Computed values

We ran r2SCAN on intermetallic MgVPd2 (space group P4/mmm) and found that its logarithmic volume derivative of the magnetic moment is 1.29 and its bulk modulus of elasticity is 126 GPa. We ran r²SCAN+U on Sr2LaTi2O7 (strontium lanthanum titanium oxide) (space group Cm) and found that its logarithmic volume derivative of the magnetic moment is 0.14 and its bulk modulus of elasticity is 155 GPa. When intermetallic Y2CoZn16 (space group R3m) is calculated with r2SCAN, the logarithmic volume derivative of the magnetic moment is 0.55 and the bulk modulus of elasticity is 95.6 GPa. When V4Sn2CN (space group P-3m1) is calculated with r2SCAN, the logarithmic volume derivative of the magnetic moment is 2.63 and the bulk modulus of elasticity is 145 GPa. We ran r2SCAN on intermetallic Ti3CrNi12 (space group P4/mmm) and found that its logarithmic volume derivative of the magnetic moment is 1.62 and its bulk modulus of elasticity is 207 GPa. We ran r2SCAN on Sc2WFe3 (space group P63/mmc) and found that its logarithmic volume derivative of the magnetic moment is 1.57 and its bulk modulus of elasticity is 124 GPa. We ran r2SCAN on Sc4Ge2Sb (space group I-42d) and found that its logarithmic volume derivative of the magnetic moment is 0.39 and its bulk modulus of elasticity is 82.1 GPa. We ran r2SCAN on Y4Fe4Ga (space group C2/m) and found that its logarithmic volume derivative of the magnetic moment is 0.91 and its bulk modulus of elasticity is 65.5 GPa. When intermetallic CaV2Ga4 (space group I4/mmm) is calculated with r2SCAN, the logarithmic volume derivative of the magnetic moment is 1.20 and the bulk modulus of elasticity is 89.7 GPa. We ran r²SCAN+U on Fe3TiSb2(PO4)6 (space group P1) and found that its logarithmic volume derivative of the magnetic moment is 0.01 and its bulk modulus of elasticity is 60.6 GPa. We ran r2SCAN on MnZnSn4 (space group I4/mcm) and found that its logarithmic volume derivative of the magnetic moment is 0.89 and its bulk modulus of elasticity is 52.7 GPa. We ran r2SCAN on VMnCoSi (space group F-43m) and found that its logarithmic volume derivative of the magnetic moment is 4.54 and its bulk modulus of elasticity is 227 GPa. When Co2NiGaN (cobalt nickel gallium nitride) (space group P4/mmm) is calculated with r2SCAN, the logarithmic volume derivative of the magnetic moment is 1.29 and the bulk modulus of elasticity is 218 GPa. When Ti2VAlC (titanium vanadium aluminum carbide) (space group P4/mmm) is calculated with r2SCAN, the logarithmic volume derivative of the magnetic moment is 2.09 and the bulk modulus of elasticity is 165 GPa. When Mn2CrV3(PO4)6 (space group P1) is calculated with r²SCAN+U, the logarithmic volume derivative of the magnetic moment is 0.16 and the bulk modulus of elasticity is 143 GPa. When Sr7Ni (space group C2/c) is calculated with r2SCAN, the logarithmic volume derivative of the magnetic moment is -0.88 and the bulk modulus of elasticity is 13.1 GPa.